First-principles data

(0001)-oriented rhombohedral Mg2BaLi2Ge2 surface (R-3m); r2SCAN+rVV10; surface energy: 0.85 J/m²
(10-2)-oriented monoclinic MgSbF5 surface (P21/c); r²SCAN; surface energy: 0.32 J/m²
(210)-oriented tetragonal Mo7Zr surface (P4/mmm); GGA-PBEsol; surface energy: 3.21 J/m²
(001)-oriented orthorhombic YSiH surface (Cmcm); r²SCAN; surface energy: 1.14 J/m²
(101)-oriented monoclinic InPt2Ca2 surface (C2/c); r²SCAN; surface energy: 0.88 J/m²
AgZn2AlO4 (I-42m), (213) surface; r²SCAN (remark: may be polar); surface energy: 1.23 J/m²
(11-20)-oriented trigonal TaGeSi surface (P3212); r²SCAN; surface energy: 1.91 J/m²
(111)-oriented tetragonal LaRbSe4 surface (P4/nbm); r²SCAN; surface energy: 0.38 J/m²
(101)-oriented G-La2Si2O7 surface (P21/c); r²SCAN; surface energy: 0.99 J/m²
(10-17)-oriented rhombohedral CaHfB2O6 surface (R-3); r²SCAN; surface energy: 0.93 J/m²
(100)-oriented orthorhombic Zr2S surface (Pnnm); r²SCAN; surface energy: 1.28 J/m²
(110)-oriented triclinic KC2O2N5 surface (P-1); r²SCAN; surface energy: 0.20 J/m²